First-principles data

Within HSE06+D3, the strontium tin sulfide Sr2SnS3 in P21/m, No. 11 is found to have a net magnetic moment μ of 0.00 μB per atom. Within r2SCAN, Pb12Ti11TcO35F in P4mm, No. 99 is found to have a net magnetic moment μ of 0.00 μB per atom. ordered W0.5Mo0.5O3 in Pmn21, No. 31 was studied in r2SCAN+rVV10, where its net magnetic moment μ equals 0.00 μB per atom. Within r2SCAN, the hafnium tantalum carbide Hf2Ta2C3 in C2/m, No. 12 is found to have a net magnetic moment μ of 0.00 μB per atom. Within r2SCAN, Ba4Al6O12(O2) in Cmc21, No. 36 is found to have a net magnetic moment μ of 0.00 μB per atom. Ba2CdTeO6 in I4/m, No. 87 was studied in r2SCAN+rVV10, where its net magnetic moment μ equals 0.00 μB per atom. the praseodymium aluminum vanadium oxide Pr3Al3V2O12 in Ia-3d, No. 230 was studied in r2SCAN (remark: 4f moments left out; the magnetic order is undecided), where its net magnetic moment μ equals 0.20 μB per atom. Within r2SCAN+rVV10, the barium silver sulfide BaAg8S5 in P21/m, No. 11 is found to have a net magnetic moment μ of 0.00 μB per atom. Within r2SCAN+rVV10, the lithium cadmium aluminum telluride LiCd2AlTe4 in I-42m, No. 121 is found to have a net magnetic moment μ of 0.00 μB per atom. the magnesium zinc nitride MgZn2N2 in P-3m1, No. 164 was studied in HSE06, where its net magnetic moment μ equals 0.00 μB per atom. Within r2SCAN, Nb2PtTe4 in C2/m is found to have a net magnetic moment μ of 0.00 μB per atom. NaLiSiB3 in R-3m, No. 166 was studied in r2SCAN, where its net magnetic moment μ equals 0.00 μB per atom.